{"formula": "tetragonal CdGa2SnN4", "sg": "No. 82", "xc": "r2SCAN meta-GGA", "atomic volume [Å³/atom]": 13.3}
{"formula": "hexagonal YCoSi2", "sg": "No. 194", "xc": "r2SCAN meta-GGA", "calculated band gap Eg [eV]": 0.00}
{"formula": "monoclinic LuTa3O9", "sg": "No. 11", "xc": "r2SCAN meta-GGA", "shear modulus of elasticity [GPa]": 92, "Young's modulus E [GPa]": 231}
{"formula": "monoclinic LiNi6Ga5O16", "sg": "No. 5", "xc": "r2SCAN meta-GGA", "atomic volume [Å³/atom]": 9.8}
{"formula": "tetragonal LiMgAl2", "sg": "No. 139", "case": "(110)-oriented surface", "xc": "r2SCAN meta-GGA", "E_surf [J/m2]": 0.84}
{"formula": "beta-Si3N4", "sg": "P63/m", "experiment": "Si3N4 (phase not stated): mean surface energy 1.8 J/m² (clean powder)", "xc": "r2SCAN meta-GGA", "remark": "with most of the surface rearranged", "surface energy weighted by Wulff facet area fractions [J/m2]": 2.49, "percentage of total facet area from the dominant form in the equilibrium morphology [%]": 59, "flatness of the minimum-surface-energy crystal shape": 1, "elongation of the equilibrium morphology": 1.37, "particle sphericity from the Wulff construction": 0.92, "formation energy E_f of 5 nm NPs [eV per atom]": -1.073}
{"formula": "Ca6HgSn2Te9", "sg": "P-31m", "case": "neutral Ca vacancy, Ca-rich", "xc": "r2SCAN meta-GGA", "energy of formation [eV]": 4.50}
{"formula": "monoclinic RbZr4Cl5", "sg": "No. 11", "xc": "r2SCAN+rVV10", "surface energy weighted by Wulff facet area fractions [J/m2]": 0.25, "percentage of total facet area from the dominant form in the equilibrium morphology [%]": 77, "flatness of the minimum-surface-energy crystal shape": 5.92, "elongation of the equilibrium morphology": 1.13, "particle sphericity from the Wulff construction": 0.54, "formation energy E_f of 5 nm NPs [eV per atom]": -1.599}